Computed values

Crystal & Symmetry & Theory & ΔE$_{f}$ [eV atom⁻¹] \\
\hline
cubic Tl$_{2}$AgCoF$_{6}$ & No. 225 & r2SCAN+rVV10 & -1.96 \\
trigonal TlGaMo$_{2}$O$_{8}$ & No. 164 & r²SCAN & -1.98 \\
tetragonal La$_{2}$GdNi$_{6}$ & No. 141 & r²SCAN & -0.27 \\
K4Cu4AlF15 & Pm & r²SCAN & -2.62 \\
NaMn3Fe2S6 & C2 & r²SCAN & -0.93 \\
monoclinic Cu$_{2}$Hf$_{3}$F$_{15}$ & No. 10 & r²SCAN & -3.31 \\
Ba2AuAlSi2 & P-6m2 & r²SCAN & -0.56 \\
monoclinic lithium orthoantimonate (Li$_{3}$SbO$_{4}$) & No. 12 & r²SCAN & -2.01 \\